Relaxed structures from a DFT study of S on C's site at the Si core of the Frank partial of vacancy type in SiC (P63mc)

They can include metastable forms and reference structures, such as a clean host or a free molecule. Learned potentials proposed many of the starting structures, and made any amorphous part.

The defect in the dipole's cell (C359SSi360, charge +2), relaxed in r2SCAN:
720
Lattice="15.9459 -19.0004 0.0069 16.0182 19.0004 0.1043 0 0 12.3107" pbc="T T T"
Si 21.269 -10.879 0.045
Si 19.471 -8.432 0.047
C 14.19 -6.493 0.046
C 21.254 -8.985 0.053
Si 24.794 -8.038 0.067
C 19.477 -6.542 0.065
C 24.791 -6.151 0.07
Si 15.972 -5.933 0.061
Si 21.225 -5.86 0.065
C 16.017 -4.062 0.09
C 21.245 -3.99 0.085
C 10.704 -3.712 0.062
Si 17.773 -3.441 0.091
Si 12.54 -3.338 0.093
C 17.844 -1.567 0.113
Si 16.103 -0.934 0.132
C 21.135 0.903 0.131
Si 19.435 1.556 0.134
C 8.989 2.871 0.115
C 14.282 3.415 0.146
C 19.471 3.421 0.122
Si 10.73 3.752 0.145
Si 21.235 3.969 0.114
Si 16.018 4.061 0.13
C 10.69 5.614 0.11
Si 7.124 5.753 0.065
C 21.277 5.827 0.102
C 16.007 5.934 0.109
Si 12.457 6.381 0.11
Si 17.767 6.571 0.101
C 7.131 7.665 0.065
C 12.468 8.264 0.093
C 17.769 8.462 0.086
Si 10.661 8.687 0.085
Si 15.994 9.079 0.087
C 10.662 10.58 0.07
C 12.68 -1.512 0.169
Si 10.971 -0.867 0.222
C 16.095 0.931 0.152
Si 14.364 1.554 0.182
C 11.035 0.922 0.28
Si 9.217 1.027 0.391
Si 6.366 0.228 1.225
C 7.998 -3.324 1.409
Si 4.47 -2.308 1.425
C 4.506 -0.358 1.353
Si 0.837 0.33 1.444
C 16.81 -16.748 1.484
C 18.633 -14.195 1.525
C 13.251 -14.038 1.515
Si 15.053 -13.483 1.523
Si 20.419 -13.513 1.55
C 15.049 -11.57 1.547
C 9.731 -11.124 1.526
Si 13.289 -10.829 1.541
C 7.946 -8.401 1.507
Si 11.513 -8.155 1.541
C 6.166 -5.683 1.481
Si 7.971 -5.231 1.466
C 2.64 -2.904 1.456
S 25.4 0.305 1.532
C 6.358 2.289 1.481
Si 2.69 2.884 1.477
C 20.408 -11.581 1.575
Si 18.613 -10.993 1.563
C 18.599 -9.092 1.58
C 13.265 -8.938 1.556
C 23.925 -8.733 1.604
Si 16.827 -8.458 1.575
Si 22.118 -8.296 1.595
C 16.838 -6.569 1.597
C 22.119 -6.413 1.606
C 11.515 -6.273 1.556
Si 18.598 -5.939 1.605
Si 13.332 -5.836 1.587
Si 23.86 -5.699 1.606
C 18.63 -4.065 1.627
C 13.388 -3.986 1.628
C 23.861 -3.822 1.608
Si 15.168 -3.42 1.635
Si 20.369 -3.408 1.626
Si 25.561 -3.169 1.606
Si 9.814 -3.013 1.605
C 29.134 -2.924 1.592
C 20.446 -1.545 1.647
Si 23.441 -0.547 1.615
C 30.945 -0.3 1.57
Si 27.571 0.563 1.584
C 27.417 2.503 1.599
Si 29.248 3.046 1.601
Si 8.041 3.314 1.629
C 22.104 3.276 1.646
Si 23.879 3.742 1.613
C 8.035 5.228 1.616
C 23.934 5.595 1.613
C 18.637 5.93 1.642
Si 25.756 5.976 1.62
Si 9.779 6.104 1.642
Si 15.123 6.54 1.646
Si 20.413 6.496 1.634
C 9.798 7.994 1.627
Si 7.983 8.38 1.606
C 15.123 8.428 1.629
C 20.42 8.378 1.621
Si 23.997 8.709 1.617
Si 13.331 8.946 1.628
Si 18.658 9.072 1.622
C 13.321 10.853 1.612
C 18.646 10.971 1.608
Si 11.514 11.298 1.608
Si 22.205 11.407 1.605
Si 16.865 11.631 1.608
C 11.495 13.237 1.601
C 16.849 13.555 1.593
Si 13.239 14.094 1.596
Si 18.65 14.17 1.584
Si 15.012 16.759 1.576
C 15.26 -1.554 1.674
Si 13.533 -0.914 1.706
Si 18.678 -0.935 1.658
C 13.552 0.929 1.735
C 18.637 0.927 1.684
Si 22.004 1.422 1.684
Si 16.911 1.565 1.692
C 11.673 3.327 1.695
C 16.879 3.441 1.671
Si 13.401 3.995 1.682
Si 18.623 4.058 1.661
C 13.369 5.849 1.653
C 9.944 -1.179 1.791
Si 11.815 1.511 1.794
C 8.761 -0.069 2.042
C 7.285 -0.564 2.613
Si 7.184 -2.515 2.904
Si 3.59 0.307 2.927
C 14.083 -16.686 3.033
Si 15.914 -16.087 3.032
Si 8.847 -7.858 3.044
C 8.831 -5.959 3.022
Si 5.318 -4.953 3.013
C 5.351 -3.008 2.974
C 1.747 -0.323 2.973
C 3.604 2.24 3.007
Si 5.418 2.911 3.03
C 15.932 -14.168 3.057
Si 17.731 -13.55 3.068
Si 12.394 -13.303 3.06
C 17.725 -11.633 3.095
C 12.388 -11.394 3.077
Si 15.949 -10.968 3.091
Si 21.269 -10.879 3.121
Si 10.64 -10.58 3.066
C 15.936 -9.075 3.108
C 21.254 -8.985 3.128
C 10.6 -8.69 3.073
Si 14.176 -8.37 3.101
Si 19.471 -8.432 3.124
Si 24.794 -8.037 3.145
C 14.19 -6.493 3.123
C 19.477 -6.542 3.141
C 24.791 -6.151 3.142
Si 15.972 -5.933 3.139
Si 10.657 -5.577 3.094
C 10.703 -3.712 3.14
C 26.486 -3.242 3.144
Si 28.224 -2.307 3.133
C 28.191 -0.265 3.143
Si 30.07 0.368 3.136
C 5.393 4.878 3.081
Si 7.124 5.753 3.143
C 7.131 7.665 3.142
C 10.661 10.58 3.147
C 21.307 10.836 3.146
C 15.978 10.984 3.15
Si 14.182 11.556 3.149
Si 19.544 11.581 3.144
C 14.154 13.501 3.136
C 19.533 13.502 3.126
Si 15.945 14.187 3.131
C 15.922 16.118 3.117
Si 17.752 16.751 3.099
Si 21.225 -5.861 3.15
Si 26.515 -5.295 3.151
C 16.017 -4.062 3.169
C 21.246 -3.992 3.158
Si 17.774 -3.441 3.172
Si 12.54 -3.338 3.171
Si 22.97 -3.296 3.157
C 17.846 -1.567 3.201
C 12.68 -1.512 3.248
C 23.068 -1.421 3.187
Si 16.105 -0.935 3.215
Si 21.237 -0.924 3.236
C 16.099 0.931 3.24
Si 19.467 1.55 3.227
C 8.988 2.871 3.193
C 24.718 3.066 3.152
Si 26.568 3.303 3.156
C 14.283 3.414 3.225
C 19.48 3.417 3.197
Si 10.73 3.752 3.223
Si 21.247 3.956 3.19
Si 16.019 4.061 3.21
C 26.614 5.221 3.154
C 10.689 5.614 3.188
C 21.281 5.82 3.165
C 16.007 5.934 3.188
Si 23.078 6.308 3.152
Si 12.456 6.382 3.189
Si 17.767 6.571 3.18
C 23.08 8.183 3.154
C 12.468 8.264 3.171
C 17.769 8.462 3.163
Si 10.661 8.688 3.164
Si 21.325 8.945 3.156
Si 15.994 9.079 3.165
Si 10.971 -0.868 3.3
C 21.18 0.901 3.257
Si 14.366 1.553 3.265
C 11.035 0.921 3.358
Si 24.335 1.303 3.443
Si 9.216 1.027 3.469
Si 6.366 0.228 4.303
C 4.506 -0.358 4.432
Si 7.971 -5.231 4.543
C 7.998 -3.324 4.486
C 2.639 -2.904 4.535
Si 4.469 -2.308 4.504
Si 0.835 0.328 4.53
C 16.81 -16.75 4.564
C 18.632 -14.196 4.603
C 13.25 -14.04 4.593
Si 15.049 -13.485 4.601
Si 20.418 -13.513 4.628
C 15.049 -11.571 4.624
C 9.737 -11.111 4.603
Si 18.613 -10.993 4.641
Si 13.291 -10.826 4.619
C 13.266 -8.936 4.633
C 7.946 -8.399 4.583
Si 11.512 -8.154 4.618
C 11.515 -6.272 4.633
C 6.166 -5.682 4.558
C 6.358 2.289 4.559
Si 2.688 2.883 4.557
C 20.408 -11.581 4.652
C 18.599 -9.093 4.657
C 23.925 -8.734 4.681
Si 16.827 -8.458 4.653
Si 22.116 -8.301 4.674
C 16.838 -6.57 4.675
C 22.114 -6.429 4.684
Si 18.599 -5.941 4.684
Si 13.332 -5.836 4.665
Si 23.854 -5.702 4.69
C 18.632 -4.069 4.705
C 13.388 -3.987 4.706
C 23.836 -3.875 4.682
Si 15.167 -3.42 4.713
Si 20.373 -3.415 4.712
Si 9.814 -3.013 4.682
Si 25.476 -2.953 4.702
C 29.129 -2.927 4.672
Si 24.203 -1.081 4.696
C 30.951 -0.305 4.664
C 25.367 0.416 4.677
Si 27.263 0.537 4.667
C 27.399 2.514 4.682
Si 29.221 3.032 4.683
Si 8.041 3.314 4.707
C 22.102 3.344 4.728
C 16.886 3.44 4.749
Si 23.883 3.806 4.707
Si 18.632 4.054 4.739
C 8.034 5.227 4.694
C 23.943 5.64 4.692
C 13.369 5.849 4.731
C 18.64 5.927 4.719
Si 25.767 5.995 4.697
Si 9.779 6.105 4.72
Si 15.123 6.541 4.724
Si 20.418 6.493 4.707
C 9.799 7.993 4.704
Si 7.984 8.381 4.684
C 15.123 8.429 4.707
C 20.422 8.376 4.695
Si 23.998 8.713 4.693
Si 13.33 8.947 4.707
Si 18.659 9.072 4.698
C 13.32 10.854 4.69
C 18.646 10.971 4.685
Si 11.513 11.304 4.686
Si 22.205 11.408 4.682
Si 16.865 11.631 4.686
C 11.498 13.243 4.677
C 16.848 13.555 4.671
Si 13.235 14.097 4.674
Si 18.649 14.17 4.662
Si 15.006 16.757 4.659
C 15.258 -1.556 4.753
C 20.436 -1.559 4.759
Si 13.532 -0.915 4.784
Si 18.683 -0.939 4.75
C 13.552 0.928 4.814
C 18.662 0.924 4.773
Si 22.169 1.491 4.762
Si 16.928 1.564 4.775
C 11.673 3.327 4.773
Si 13.402 3.995 4.76
C 9.943 -1.179 4.868
Si 11.815 1.511 4.872
C 8.759 -0.07 5.119
C 7.284 -0.564 5.691
Si 7.184 -2.516 5.981
Si 3.589 0.306 6.006
C 14.067 -16.692 6.11
Si 15.9 -16.094 6.109
C 15.928 -14.172 6.135
Si 17.727 -13.553 6.146
Si 12.397 -13.298 6.137
Si 10.643 -10.575 6.145
Si 8.847 -7.857 6.122
C 8.83 -5.959 6.099
Si 5.318 -4.953 6.09
C 5.351 -3.008 6.052
C 1.746 -0.325 6.054
C 3.603 2.239 6.086
Si 5.418 2.911 6.108
C 17.724 -11.635 6.173
C 12.391 -11.389 6.155
Si 15.948 -10.969 6.168
Si 21.268 -10.881 6.2
C 15.936 -9.076 6.186
C 21.254 -8.99 6.206
C 10.601 -8.686 6.152
Si 14.176 -8.37 6.179
Si 19.471 -8.434 6.202
Si 24.799 -8.032 6.223
C 14.189 -6.493 6.202
C 19.476 -6.546 6.22
C 24.8 -6.154 6.22
Si 15.972 -5.934 6.217
Si 21.227 -5.868 6.227
Si 10.657 -5.577 6.172
Si 26.519 -5.251 6.228
C 16.018 -4.063 6.246
C 21.244 -4.002 6.24
C 10.703 -3.713 6.217
Si 17.775 -3.442 6.25
Si 12.538 -3.339 6.248
Si 22.976 -3.317 6.232
C 26.494 -3.315 6.219
Si 28.181 -2.322 6.211
C 23.138 -1.423 6.228
C 28.121 -0.271 6.191
Si 30.009 0.359 6.198
Si 24.542 1.25 6.162
C 24.722 3.089 6.225
Si 26.567 3.326 6.227
C 5.393 4.877 6.159
C 26.617 5.242 6.233
Si 7.124 5.753 6.221
C 21.281 5.836 6.248
Si 23.077 6.326 6.234
C 7.132 7.664 6.22
C 23.081 8.196 6.233
C 12.469 8.263 6.248
C 17.77 8.462 6.24
Si 10.662 8.689 6.241
Si 21.324 8.949 6.232
Si 15.994 9.08 6.242
C 10.665 10.579 6.225
C 21.306 10.838 6.223
C 15.977 10.984 6.227
Si 14.181 11.556 6.227
Si 19.543 11.582 6.221
C 14.152 13.5 6.214
C 19.533 13.502 6.204
Si 15.941 14.187 6.209
C 15.919 16.116 6.196
Si 17.748 16.75 6.178
C 17.842 -1.569 6.281
C 12.677 -1.513 6.324
Si 16.104 -0.936 6.294
Si 21.334 -0.913 6.275
C 16.103 0.929 6.315
C 21.281 0.913 6.316
Si 19.529 1.547 6.3
Si 14.369 1.553 6.341
C 8.988 2.871 6.271
C 14.285 3.414 6.302
C 19.49 3.417 6.275
Si 10.729 3.753 6.301
Si 21.248 3.974 6.268
Si 16.022 4.06 6.286
C 10.689 5.614 6.266
C 16.008 5.934 6.264
Si 12.457 6.382 6.266
Si 17.769 6.571 6.256
Si 10.969 -0.868 6.377
C 11.033 0.921 6.435
Si 9.215 1.027 6.546
Si 6.366 0.228 7.38
C 4.507 -0.359 7.509
C 16.803 -16.752 7.64
C 6.166 -5.682 7.636
Si 7.971 -5.231 7.621
C 7.998 -3.324 7.564
C 2.639 -2.905 7.612
Si 4.469 -2.309 7.581
Si 0.82 0.326 7.602
C 6.358 2.288 7.637
Si 2.684 2.881 7.633
C 18.63 -14.197 7.681
C 13.247 -14.041 7.671
Si 15.046 -13.487 7.678
Si 20.417 -13.514 7.706
C 15.049 -11.572 7.702
C 20.407 -11.583 7.73
C 9.736 -11.107 7.681
Si 18.613 -10.995 7.719
Si 13.292 -10.826 7.698
C 18.599 -9.095 7.735
C 13.266 -8.936 7.712
Si 16.828 -8.459 7.731
C 7.946 -8.396 7.662
Si 11.512 -8.153 7.697
C 11.514 -6.272 7.712
Si 13.332 -5.837 7.743
C 29.12 -2.929 7.75
Si 24.217 -1.097 7.746
C 30.924 -0.307 7.73
C 25.333 0.425 7.665
Si 27.239 0.523 7.718
C 16.847 13.554 7.749
Si 18.648 14.17 7.74
Si 14.993 16.756 7.734
C 23.927 -8.736 7.759
Si 22.118 -8.304 7.751
C 16.838 -6.569 7.753
C 22.116 -6.434 7.762
Si 18.6 -5.94 7.761
Si 23.86 -5.708 7.762
C 18.634 -4.066 7.782
C 13.387 -3.987 7.783
C 23.84 -3.887 7.765
Si 15.166 -3.421 7.79
Si 20.379 -3.407 7.781
Si 9.814 -3.014 7.76
Si 25.489 -2.965 7.763
C 15.252 -1.557 7.827
C 20.468 -1.546 7.801
Si 18.704 -0.939 7.811
C 18.681 0.925 7.834
Si 16.939 1.563 7.843
C 27.389 2.514 7.754
Si 29.211 3.028 7.756
Si 8.041 3.314 7.785
C 11.672 3.327 7.85
C 22.098 3.348 7.809
C 16.887 3.44 7.824
Si 23.883 3.801 7.76
Si 13.401 3.996 7.836
Si 18.632 4.054 7.812
C 8.035 5.227 7.771
C 23.94 5.641 7.766
C 13.37 5.849 7.808
C 18.64 5.928 7.795
Si 25.762 6 7.773
Si 9.779 6.105 7.797
Si 15.123 6.541 7.801
Si 20.415 6.502 7.785
C 9.8 7.993 7.782
Si 7.985 8.381 7.761
C 15.124 8.428 7.784
C 20.421 8.383 7.774
Si 23.998 8.718 7.772
Si 13.331 8.947 7.784
Si 18.658 9.074 7.776
C 13.321 10.851 7.767
C 18.645 10.972 7.763
Si 11.514 11.308 7.763
Si 22.204 11.408 7.76
Si 16.864 11.632 7.763
C 11.498 13.231 7.756
Si 13.227 14.094 7.752
C 9.943 -1.179 7.946
Si 13.528 -0.915 7.86
C 13.549 0.928 7.888
Si 11.813 1.511 7.948
Si 22.184 1.499 7.896
C 8.759 -0.07 8.197
C 7.284 -0.564 8.768
C 5.351 -3.009 9.13
Si 7.184 -2.516 9.059
C 1.745 -0.325 9.124
Si 3.588 0.306 9.081
Si 24.486 1.262 9.082
C 14.063 -16.694 9.185
Si 15.898 -16.095 9.184
C 15.927 -14.173 9.213
Si 17.727 -13.553 9.224
Si 12.393 -13.302 9.212
C 12.388 -11.392 9.232
Si 15.948 -10.97 9.246
Si 10.641 -10.576 9.224
C 10.6 -8.687 9.231
Si 8.847 -7.857 9.202
C 8.83 -5.959 9.178
Si 5.318 -4.953 9.168
C 3.603 2.239 9.162
Si 5.418 2.911 9.185
C 5.393 4.877 9.237
C 17.724 -11.635 9.252
Si 21.268 -10.881 9.277
C 15.936 -9.076 9.264
C 21.254 -8.99 9.285
Si 14.176 -8.371 9.258
Si 19.471 -8.435 9.279
Si 24.799 -8.033 9.3
C 14.189 -6.493 9.28
C 19.476 -6.546 9.297
C 24.799 -6.155 9.303
Si 15.972 -5.934 9.294
Si 21.227 -5.868 9.299
Si 10.657 -5.577 9.251
Si 26.518 -5.253 9.297
C 16.017 -4.063 9.323
C 21.242 -4.001 9.314
C 10.703 -3.712 9.295
Si 17.774 -3.442 9.322
Si 12.539 -3.339 9.326
Si 22.973 -3.317 9.297
C 26.491 -3.317 9.304
Si 28.175 -2.323 9.285
C 17.839 -1.569 9.34
C 23.129 -1.42 9.292
Si 21.323 -0.917 9.334
C 28.096 -0.272 9.269
Si 29.999 0.359 9.267
C 8.988 2.871 9.348
C 24.704 3.084 9.286
Si 26.557 3.32 9.292
Si 21.237 3.986 9.336
C 26.61 5.236 9.309
C 10.69 5.614 9.343
Si 7.124 5.753 9.298
C 21.277 5.843 9.326
C 16.008 5.934 9.341
Si 23.076 6.324 9.306
Si 12.457 6.382 9.343
Si 17.769 6.571 9.332
C 7.132 7.664 9.297
C 23.081 8.194 9.311
C 12.469 8.263 9.326
C 17.77 8.463 9.318
Si 10.662 8.689 9.319
Si 21.324 8.948 9.312
Si 15.994 9.08 9.319
C 10.665 10.578 9.303
C 21.306 10.838 9.302
C 15.977 10.984 9.305
Si 14.181 11.556 9.303
Si 19.543 11.581 9.299
C 14.152 13.5 9.292
C 19.533 13.502 9.282
Si 15.941 14.187 9.285
C 15.918 16.116 9.27
Si 17.748 16.749 9.253
C 12.677 -1.512 9.402
Si 16.101 -0.935 9.361
C 16.097 0.93 9.379
C 21.243 0.911 9.404
Si 14.366 1.553 9.412
Si 19.502 1.551 9.377
C 14.284 3.415 9.377
C 19.482 3.42 9.353
Si 10.729 3.753 9.378
Si 16.02 4.061 9.361
Si 10.97 -0.868 9.455
C 11.033 0.921 9.513
Si 9.216 1.027 9.624
Si 6.366 0.228 10.458
C 7.998 -3.324 10.642
C 4.506 -0.358 10.585
C 16.808 -16.751 10.715
C 13.244 -14.045 10.748
C 7.946 -8.4 10.741
C 6.166 -5.683 10.714
Si 7.971 -5.231 10.699
C 2.639 -2.905 10.688
Si 4.469 -2.308 10.658
Si 0.832 0.327 10.672
C 25.271 0.44 10.679
C 6.358 2.288 10.714
Si 2.687 2.882 10.709
C 18.631 -14.196 10.758
Si 15.045 -13.488 10.755
Si 20.418 -13.513 10.783
C 15.047 -11.573 10.78
C 20.408 -11.581 10.809
C 9.735 -11.115 10.76
Si 18.613 -10.994 10.796
Si 13.289 -10.828 10.775
C 18.599 -9.093 10.813
C 13.265 -8.938 10.79
C 23.925 -8.735 10.837
Si 16.827 -8.459 10.808
Si 22.116 -8.301 10.828
Si 11.512 -8.155 10.776
C 16.837 -6.57 10.83
C 22.114 -6.429 10.84
C 11.515 -6.273 10.79
Si 18.598 -5.941 10.837
Si 13.332 -5.836 10.82
Si 23.854 -5.703 10.834
C 23.834 -3.876 10.847
Si 9.814 -3.013 10.838
Si 25.475 -2.956 10.824
C 29.125 -2.925 10.826
C 20.426 -1.561 10.844
Si 24.188 -1.095 10.805
C 30.942 -0.305 10.792
Si 27.219 0.542 10.78
C 27.384 2.508 10.826
Si 29.213 3.027 10.829
Si 23.868 3.8 10.822
C 8.035 5.227 10.849
C 23.937 5.634 10.843
Si 7.984 8.38 10.838
C 13.32 10.853 10.845
C 18.646 10.971 10.841
Si 11.513 11.303 10.84
Si 22.205 11.407 10.839
Si 16.865 11.631 10.84
C 11.498 13.241 10.835
C 16.848 13.555 10.826
Si 13.234 14.096 10.829
Si 18.649 14.17 10.817
Si 15.003 16.756 10.806
C 18.629 -4.069 10.859
C 13.388 -3.987 10.861
Si 15.167 -3.42 10.867
Si 20.37 -3.417 10.85
C 15.258 -1.555 10.904
Si 13.532 -0.914 10.937
Si 18.673 -0.938 10.874
C 18.638 0.925 10.899
Si 16.912 1.565 10.913
Si 8.041 3.313 10.862
C 11.673 3.327 10.928
C 16.88 3.441 10.902
C 22.079 3.358 10.882
Si 13.401 3.995 10.914
Si 18.625 4.059 10.889
C 13.37 5.849 10.886
C 18.638 5.93 10.874
Si 25.761 5.989 10.851
Si 9.779 6.104 10.874
Si 15.123 6.541 10.878
Si 20.415 6.497 10.867
C 9.799 7.993 10.859
C 15.123 8.429 10.862
C 20.421 8.379 10.855
Si 23.997 8.712 10.852
Si 13.331 8.946 10.861
Si 18.658 9.073 10.855
C 9.943 -1.179 11.024
C 13.551 0.929 10.964
Si 11.815 1.511 11.025
Si 22.062 1.517 10.972
C 8.76 -0.069 11.275
C 7.284 -0.564 11.846
Si 24.303 1.317 11.956
Si 7.184 -2.515 12.137
Si 5.318 -4.953 12.246
C 5.351 -3.008 12.207
C 1.746 -0.324 12.202
Si 3.59 0.307 12.158
C 3.604 2.24 12.239
C 14.078 -16.687 12.259
Si 15.911 -16.088 12.26
C 15.931 -14.169 12.29
Si 17.73 -13.551 12.301
Si 12.389 -13.308 12.289
C 17.725 -11.633 12.329
C 12.385 -11.398 12.31
Si 15.948 -10.969 12.323
Si 10.638 -10.582 12.302
C 15.936 -9.076 12.341
C 10.6 -8.691 12.309
Si 14.176 -8.371 12.335
Si 8.847 -7.859 12.279
C 8.831 -5.959 12.256
Si 10.657 -5.577 12.328
C 23.062 -1.414 12.348
C 28.163 -0.262 12.319
Si 30.059 0.368 12.325
Si 5.419 2.911 12.262
C 5.393 4.877 12.314
C 15.922 16.118 12.347
Si 17.751 16.751 12.33
Si 26.514 -5.297 12.374
Si 22.97 -3.292 12.373
C 26.485 -3.247 12.377
Si 28.217 -2.308 12.364
Si 21.225 -0.926 12.368
C 24.7 3.053 12.362
Si 26.558 3.294 12.363
C 26.606 5.213 12.39
Si 23.076 6.308 12.393
C 23.08 8.182 12.39
Si 21.325 8.945 12.391
C 21.307 10.836 12.38
C 15.977 10.984 12.383
Si 14.182 11.555 12.381
Si 19.544 11.581 12.377
C 14.154 13.501 12.37
C 19.533 13.501 12.359
Si 15.944 14.187 12.363
